Computed values

Crystal & Symmetry & Case & experimental value & Functional & Remark & E$_{f}$ [eV atom⁻¹] \\
\hline
ordered RuGe$_{0.5}$Si$_{0.5}$ & P2$_{1}$, monoclinic & - & - & GGA-PBE & doubtful: it includes the strain energy of another functional's geometry & -0.41 \\
theta-Al2Cu & I4/mcm & - & formation enthalpy = -9.75 kcal/mol, or -0.141 eV/atom (298 K) & GGA-PBE & - & -0.17 \\
ordered Hf$_{0.75}$Zr$_{0.25}$S$_{2}$ & P2/m, monoclinic & - & - & PBE+D3(BJ) & - & -1.70 \\
IrTe2 & C2/m & - & - & r²SCAN & - & -0.36 \\
MnNi$_{3}$Al$_{4}$ & P4/mmm, tetragonal & - & - & r²SCAN & doubtful & -0.60 \\
HfCoNiSi$_{2}$ & I-4m2, tetragonal & - & - & LDA & doubtful: it includes the strain energy of another functional's geometry & -0.83 \\
HfZrNbN$_{3}$ & P3m1, trigonal & - & - & r²SCAN & - & -1.66 \\
NbW$_{2}$S$_{5}$Se & Cm, monoclinic & two-dimensional structure, 1 layer & - & rev-vdW-DF2 & doubtful: it includes the strain energy of another functional's geometry & -0.93 \\
NaAu$_{3}$ & Fm-3m, cubic & - & - & GGA-PBE & - & -0.14 \\
ordered Sb$_{2}$Se$_{0.5}$S$_{0.5}$Te$_{2}$ & Pm, monoclinic & - & - & GGA-PBEsol & doubtful: it includes the strain energy of another functional's geometry & -0.12 \\
HfSi & P6$_{3}$/mmc, hexagonal & - & HfSi (Pnma): formation enthalpy = -142 kJ/mol (298 K) & GGA-PBE & - & -0.44 \\
Hf$_{2}$Al$_{3}$ & Fdd2, orthorhombic & - & - & LDA & doubtful: it includes the strain energy of another functional's geometry & -0.43 \\
YScCl$_{2}$ & P2/m, monoclinic & two-dimensional structure, 1 layer & - & MACE-MPA-0 (machine-learned potential) & doubtful: it includes the strain energy of another functional's geometry & -1.52 \\
ThRhGa & P-62m, hexagonal & - & - & r²SCAN & - & -0.96 \\
ordered Sn$_{0.5}$Ge$_{0.5}$Se$_{0.5}$Te$_{0.5}$ & R3m, rhombohedral & - & - & MS2 & doubtful: it includes the strain energy of another functional's geometry & -0.21 \\
Pt$_{3}$CuAl$_{4}$ & R3, rhombohedral & - & - & revPBE & doubtful: it includes the strain energy of another functional's geometry & -0.85 \\